With optB88-vdW, we obtain for HfSiC2 [P3m1] (+0.8% biaxial strain in the (0001) plane) a volume per atom of 13.3 Å³/atom.